First-principles data

Calculations on GaAl4P5 in Imm2 with r2SCAN yield a na of 2.780, a nb of 2.775 and an index of refraction for c-polarized light of 2.776.

Calculations on Zr3O3N2 in Cmc21 with r2SCAN yield a na of 2.263, a nb of 2.395 and an index of refraction for c-polarized light of 2.339.

Calculations on KLaSiS4 in P21 with r2SCAN yield a refractive index for light polarized at θ = 3° from z and φ = 0° from x of 1.940, a nb of 2.148 and a refractive index for light polarized at θ = 87° from z and φ = 180° from x of 2.190.

Calculations on MgGa2SnAs4 in I-42m with r2SCAN and r2SCAN+rVV10 yield an ordinary refractive index of 3.304 and an index of refraction for c-polarized light of 3.350.

Calculations on Ga3AlP4 in I-42m with r2SCAN yield an ordinary refractive index of 2.969 and an index of refraction for c-polarized light of 2.971.

With r2SCAN and r2SCAN+rVV10, we obtain for RbAs in P212121 a na of 3.045, a nb of 2.242 and an index of refraction for c-polarized light of 2.233.

With r2SCAN and r2SCAN+rVV10, we obtain for HgZn3Se4 in Pmn21 a na of 2.676, a nb of 2.658 and an index of refraction for c-polarized light of 2.698.

Calculations on orthorhombic BeSiN2 with r2SCAN yield a na of 2.059, a nb of 2.049 and an index of refraction for c-polarized light of 2.092.